According to DFT-LDA, trigonal Ag3Cd2Li in P-3m1, no. 164 (remark: doubtful) has a ΔE_mix vs. Pm-3m AgCd and Pm-3m AgLi of -26.13 meV/atom.